[r2SCANh] Mn3Cu2Te4 in I-42m: volume = 26.6 Å³/atom
[r2SCAN+rVV10] InCuAsO5 in Pbam: volume = 10.8 Å³/atom